{"formula": "RuRh2Pd", "sg": "P4/mmm", "xc": "MACE-MPA-0 (machine-learned potential)", "energy of formation [eV per atom]": 0.0}
{"formula": "calcium hydride fluoride", "sg": "F4̄3m, #216", "xc": "TM", "median energy of the optical transitions [eV]": 8.804, "energy of mixing from CaF2 and CaH2 in the Fm-3m structure [meV/atom]": 5.054}
{"formula": "Ag8 In1", "sg": "I4/mmm, #139", "case": "(100) surface plane, film 13.0 angstroms in thickness", "xc": "DFT (PBEsol)", "remark": "doubtful", "work function [eV]": 4.3}
{"formula": "Cu1 Fe1 Sb2 Te2", "sg": "Pmc2₁, #26", "xc": "PET-OMat-S (machine-learned potential)", "remark": "not the ground state", "transverse speed of sound in a polycrystal [km/s]": 1.395, "elastic Debye temperature [K]": 151.7}
{"formula": "Pt7Cu5", "sg": "Pmm2", "case": "neutral Cu vacancy (next to 6 Cu and 6 Pt), 36-atom cell, Cu-rich", "xc": "DFT (PBEsol)", "defect formation energy [eV]": 1.3}
{"formula": "Pb3 Ru1 Sn5", "sg": "P6̄2m, #189", "xc": "MACE-MPA-0 (machine-learned potential)", "volume [Å³ per atom]": 27}
{"formula": "I4 Na2 Sn1", "sg": "Cmmm, #65", "xc": "PET-OMat-S (machine-learned potential)", "shear modulus (Hill average) [GPa]": 6.34, "Young's modulus (Hill average) [GPa]": 15.95, "Poisson's ratio (Hill average)": 0.257, "longitudinal speed of sound in a polycrystal [km/s]": 2.208, "transverse speed of sound in a polycrystal [km/s]": 1.263, "elastic Debye temperature [K]": 122.1}
{"formula": "SrSnGeO5", "sg": "C2/c", "case": "In substituting for Ge, 1 in 4", "xc": "vdW-DF", "remark": "doubtful: it includes the strain energy of another functional's geometry", "substitution energy [eV]": 2.5}
{"formula": "Mo4 Ta5", "sg": "I4/mmm, #139", "case": "(100) surface plane, film 19.3 angstroms in thickness", "xc": "hybrid DFT (HSE06)", "remark": "doubtful: it includes the strain energy of another functional's geometry", "surface energy [J/m²]": 3.7}
{"formula": "cadmium telluride", "sg": "Pbca, #61", "case": "(010) surface plane, film 18.4 angstroms in thickness", "xc": "WC", "remark": "doubtful: it includes the strain energy of another functional's geometry", "surface energy [J/m²]": 0.2}
{"formula": "Co3 Ni2 O8", "sg": "C2/m, #12", "case": "(100) surface plane, film 13.3 angstroms in thickness", "xc": "DFT (r2SCAN)", "work function [eV]": 5.6}
{"formula": "La1 Rh1 Si1", "sg": "P2₁3, #198", "case": "Si-site Ge, sublattice concentration 1/8", "xc": "r2SCAN+SOC", "density of states within about 0.4 eV of the Fermi level [states/eV per atom]": 0.415}